Calculated properties

- Hg$_2$MgS$_3$ [Imm2]: HSE06 + spin-orbit coupling Seebeck coefficient along a at zero doping and T = 900 K -379 uV/K, intrinsic Seebeck coefficient along the b axis at 900 K -748 uV/K, thermopower S (undoped, c direction, 900 K) -606 uV/K
- Sr6YCr(BO3)6 [R-3]: r2SCAN+U and HSE06 highest infrared-active longitudinal optical mode frequency 1351 1/cm